Calculated properties

Calculations on dissociation of adsorbed cyclo[CH(O)CH$_2$CH$_2$CHCHCH] into cyclo[CH(O)CH$_2$CHCHCHCH]* and H* on Ru(10$\bar{1}$5) with harmonic transition-state theory on r2SCAN+rVV10//rev-vdW-DF2 (remark: the same calculation in rev-vdW-DF2 missed its lab check on barriers) yield a base-10 logarithm of the forward reaction rate constant in s⁻¹ at 200 °C of 11.8, a base-10 logarithm of the forward reaction rate constant in s⁻¹ at 300 °C of 12.1, a base-10 logarithm of the forward reaction rate constant in s⁻¹ at 400 °C of 12.2 and a 300 °C reverse rate constant per site at unit coverages, log10(k/s⁻¹) of 5.7.
Calculations on the reaction AlH2(Me-amd)* → AlH(Me-amd)* + H* on Al-terminated θ-CuAl2(001) (Me-amd: N,N'-dimethylacetamidinate) with harmonic transition-state theory on optB88-vdW//rev-vdW-DF2 (remark: the same calculation in rev-vdW-DF2 missed its lab check on barriers) yield a base-10 logarithm of the forward reaction rate constant in s⁻¹ at 200 °C of 6.9, a base-10 logarithm of the forward reaction rate constant in s⁻¹ at 300 °C of 8.1, a base-10 logarithm of the forward reaction rate constant in s⁻¹ at 400 °C of 9.0, a 300 °C reverse rate constant per site at unit coverages, log10(k/s⁻¹) of 9.2 and a log10 of the reaction probability per incident gas molecule at 300 °C of 0.0.
With harmonic transition-state theory on RPBE//rev-vdW-DF2, we obtain for *WF$_6$ → *WF$_5$ + *F on t-WSi$_2$(112) (tetragonal phase, Si-terminated) (remark: the saddle is mainly another motion than the bond's breaking) a base-10 logarithm of the forward reaction rate constant in s⁻¹ at 200 °C of 8.6, a base-10 logarithm of the forward reaction rate constant in s⁻¹ at 300 °C of 9.1, a base-10 logarithm of the forward reaction rate constant in s⁻¹ at 400 °C of 9.5, a 300 °C reverse rate constant per site at unit coverages, log10(k/s⁻¹) of 0.4 and a log10 of the reaction probability per incident gas molecule at 300 °C of -4.2.
Calculations on H* + SiCl* → Si* + HCl* on Mo(111) with harmonic transition-state theory on r2SCAN+rVV10//rev-vdW-DF2 (remark: the same calculation in rev-vdW-DF2 missed its lab check on barriers; probably too high; only an estimate, as no saddle converged; a reactant or product has no intact minimum) yield a log10 of the forward rate coefficient in s⁻¹ per surface site at 200 °C, for unit coverages of the reactants of -1.5, a log10 of the forward rate coefficient in s⁻¹ per surface site at 300 °C, for unit coverages of the reactants of 1.3 and a log10 of the forward rate coefficient in s⁻¹ per surface site at 400 °C, for unit coverages of the reactants of 3.3.